First-principles data

compound; symmetry; system; method; remark; result
CrIr3; Pm-3m; -; r²SCAN+rVV10; -; "DOS within ~0.4 eV of EF 0.684 states/eV per atom; spin polarization near the Fermi level 36.56 %; maximum local spin moment 2.390 μ_B"
MgNi2O4; C2/m; neutral Ni vacancy (V_Ni) (site 2 of 3), 28-atom host supercell; PBEsol; -; "DOS within ~0.4 eV of EF 0.467 states/eV per atom; spin polarization near the Fermi level 33.97 %; net spin magnetisation per cell 3.981 μ_B; maximum local spin moment 1.190 μ_B"
La4BiSb2Te; P-1; -; PBEsol; -; DOS within ~0.4 eV of EF 0.345 states/eV per atom
CmO; Fm-3m; -; WC; "not the ground state; doubtful"; "DOS within ~0.4 eV of EF 0.547 states/eV per atom; spin polarization near the Fermi level -54.01 %"